hydroxylated α-cristobalite SiO2(101) (single silanols, 4.9 OH/nm²), band of the torsion of OH bonded to Hf (one mode per cell) at the reacting site before the step Hf-O-H* + SiH(NMe2)3 → Hf-O-SiH(NMe2)2* + HNMe2 (earlier: HfCl4 binds at O-H and loses Cl as HCl, then H2O replaces the grafted group's Cl with OH, releasing HCl (three times)), 1.6 nm² cell | rev-vdW-DF2 (remark: not checked against measurements; less sure, as it couples to atoms that were held) | surface-normal component of the infrared intensity per cell 18 km/mol